Task: estimate the r²SCAN+rVV10 result for SF6 adsorbed on fluorinated bixbyite Y2O3(111), with 3.1 bridging F per nm² (coverage 0.52 per nm², intact).
Answer: length of the shortest adsorbate-to-surface F-Y bond 2.76 angstrom and largest change in S-F bond length on adsorption 0.018 angstrom